DFT results

[ωB97M-V//ωB97X-D3(BJ)] gas-phase dissociative electron attachment e⁻ + Zr(CH2tBu)Cl3 → ZrCl3 + CH2tBu⁻ (remark: not checked against measurements): thermodynamic threshold energy at 0 K = 2.78 eV